r²SCAN+rVV10 predicts that MeSO3H adsorbed on amorphous SiO2 with 4.1 OH per nm² (associative (non-dissociative) adsorption at 0.69 nm⁻²) (remark: distant slab atoms move, so it may depend on the cell's size; one small patch, and a learned potential made the glass; the surface is metastable, as it has a lower form) has a minimum H···O distance of the O–H···O hydrogen bonds donated by the adsorbate of 1.73 angstrom, a largest S-O bond length change upon adsorption of -0.042 angstrom and a largest O-H bond length change upon adsorption of 0.031 angstrom.